1. orthorhombic copper diselenide (Pnnm, #58), pH: 0: RPBE potential at which O adsorbs in RPBE 1.11 V, electrosorption valency of O in RPBE -1.8, potential at which OH adsorbs in RPBE 1.34 V, electrosorption valency of OH in RPBE -1.1